DFT results

According to r²SCAN, the (211) face of YCu<sub>9</sub>Sn<sub>2</sub> intermetallic (P4/mbm, No. 127) has a surface energy per unit area of 1.4 J m⁻².
At the r²SCAN level, the (100) face of Sc<sub>2</sub>GeO<sub>5</sub> (C2/c, No. 15) shows a surface energy per unit area of 1.1 J m⁻².
According to r²SCAN, the (110) face of half-Heusler ZrIrSb has a surface energy per unit area of 1.8 J m⁻².
According to r2SCAN+rVV10, the (100) face of strontium gallium antimonide (Sr<sub>4</sub>GaSb) (Pnma, No. 62) has a surface energy per unit area of 0.7 J m⁻².
According to r2SCAN+rVV10, the (113) face of scandium zinc germanide (ScZn<sub>2</sub>Ge) (P4/mmm, No. 123) has a surface energy per unit area of 1.3 J m⁻².
At the r²SCAN level, the (111) face of barium bismuth niobate (Cmc2<sub>1</sub>, No. 36) shows a surface energy per unit area of 0.8 J m⁻².
At the r²SCAN level, the (100) face of ordered Cd<sub>0.2</sub>Zn<sub>0.8</sub>Te (I-4, No. 82) shows a surface energy per unit area of 0.4 J m⁻².
At the r²SCAN level, the (310) face of ordered LaIn<sub>0.125</sub>Al<sub>0.875</sub>O<sub>3</sub> (Pm-3m, No. 221) shows a surface energy per unit area of 1.6 J m⁻².
At the r²SCAN level, the (010) surface of Sc2Mn3Ir (C2/m) shows a surface energy per unit area of 1.8 J m⁻².
At the r²SCAN level, the (11-1) face of manganese metasilicate (C2/c, No. 15) shows a surface energy per unit area of 1.2 J m⁻².
According to r²SCAN, the (001) face of Ti<sub>3</sub>Tc<sub>2</sub>Pd intermetallic (P4/mmm, No. 123) has a surface energy per unit area of 2.0 J m⁻².
At the r²SCAN level, the (310) face of Nb<sub>5</sub>Si<sub>2</sub>As (I4/mcm, No. 140) shows a surface energy per unit area of 2.3 J m⁻².
At the r²SCAN level, the (110) face of Cu<sub>3</sub>AsS<sub>4</sub> (I-42m, No. 121) shows a surface energy per unit area of 0.4 J m⁻².
At the r²SCAN level, the (043) face of sodium tantalum nitride (NaTa<sub>3</sub>N<sub>5</sub>) (Cmcm, No. 63) shows a surface energy per unit area of 1.2 J m⁻².
According to r2SCAN+rVV10, the (01-15) face of Bi<sub>2</sub>AsTe (R-3m, No. 166) has a surface energy per unit area of 0.4 J m⁻².
At the DFT-LDA level, the (201) face of trinickel boride (Pnma, No. 62) (no spin) shows a surface energy per unit area of 2.9 J m⁻².
At the GGA-PBEsol level, the (100) face of Sc<sub>2</sub>Au intermetallic (Pnma, No. 62) shows a surface energy per unit area of 1.5 J m⁻².
At the r²SCAN level, the (001) surface of Fe3Pt7 (C2/m) shows a surface energy per unit area of 2.0 J m⁻².
According to r²SCAN, the (116) face of beryllium lead tin phosphide (Be<sub>2</sub>PbSnP<sub>4</sub>) (I-4, No. 82) (remark: may be polar) has a surface energy per unit area of 0.9 J m⁻².
According to r²SCAN, the (312) face of lanthanum silver gold sulfide (La<sub>20</sub>Ag<sub>3</sub>AuS<sub>32</sub>) (I-4, No. 82) has a surface energy per unit area of 0.6 J m⁻².
At the r²SCAN level, the (111) face of Fe<sub>3</sub>Ir<sub>8</sub> intermetallic (C2/m, No. 12) shows a surface energy per unit area of 2.7 J m⁻².
According to r2SCAN+rVV10, the (101) face of Sb<sub>3</sub>O<sub>4</sub>F (P2/c, No. 13) has a surface energy per unit area of 0.4 J m⁻².
According to r²SCAN, the (11-20) face of YZr<sub>4</sub>Ru<sub>5</sub> intermetallic (R-3m, No. 166) has a surface energy per unit area of 2.2 J m⁻².
According to r²SCAN, the (100) surface of Mn5Fe5Si6 (Amm2) has a surface energy per unit area of 1.9 J m⁻².